1. cubic Co4ReY in F-43m, cubic: MACE-MPA-0 (machine-learned potential) formation energy 0.11 eV per atom
2. rhombohedral VHfAl2N4 in R3m, rhombohedral, in the Cr2HfVN4 lattice: DFT (PBEsol) density of states within about 0.2 eV of the Fermi level 0.233 states/eV per atom
3. cubic Zn5Ag in F-43m, cubic: LAK density of states within about 0.2 eV of the Fermi level 0.262 states/eV per atom
4. MgCN2 in R-3m, -1.5% biaxial strain in the (11-20) plane: DFT (PBEsol) volume 10.6 Å³ per atom
5. monoclinic ScBiSn2Se2S3 in Cm, monoclinic, (001) plane strained biaxially by +3.6%, remaining dimensions unchanged: DFT (PBEsol) (remark: doubtful) electron effective mass 0.25 electron masses
6. orthorhombic CSe2 in Cmce, orthorhombic, pressurized to 3 GPa: HSE06+D3 theoretical band gap 2.20 eV
7. rhombohedral Be2KBO3F2 in R32, rhombohedral, C2 before optimization: DFT (PBEsol) formation energy -2.88 eV per atom
8. β-V2O5 in P21/m, monoclinic: r²SCAN+D3(BJ) hole mass (harmonic mean over directions) 2.354 m_e
9. monoclinic Ti5TeS3 in Cm, monoclinic: DFT (PBEsol) formation energy -1.22 eV per atom
10. tetragonal Cu2Rh5Mn in I4/mmm, tetragonal, (100) in-plane biaxial strain of -0.8%: PET-OMat-S (machine-learned potential) energy relative to the unstrained cell 1.436 meV/atom, mean in-plane stress, positive in tension -2.154 GPa
11. trigonal Al3Co2 in P-3m1, trigonal, (11-20) in-plane biaxial strain of +2%: DFT (r2SCAN) lattice constant a 4.034 Å, lattice constant c 4.931 Å, density 4.833 g/cm³, mean distance to the nearest neighbour 2.417 Å, shortest distance from Co to its first shell of neighbours 2.398 Å, longest distance from Co to its first shell of neighbours 2.747 Å
12. tetragonal CuPd5Ti2 in I4/mmm, tetragonal: MACE-MPA-0 (machine-learned potential) volume 14.8 Å³ per atom